Computed values

GaN (gallium mononitride) (space group P6_3mc), interstitial Cu at the threading mixed (a+c) dislocation, 1/3⟨11-23⟩ dislocation on (1-100), line parallel to [0001], energetically preferred core among those found, defect–defect distance along the line 10.4 Å | DFT (r2SCAN) | distance from Cu to its nearest atom (in the bulk, charge +1) 1.99 Å | Löwdin charge of Cu (in the bulk, charge +1) 0.98 e